r²SCAN gives α-SnS in Pnma (at 1.5 GPa) a longest center-to-vertex distance in the Sn coordination polyhedron of 2.641 angstrom and a change in cell volume of -5.134 %. PBEsol predicts that MgGaZnTa in I-4m2 has a cell volume per atom of 16 Å^3/atom.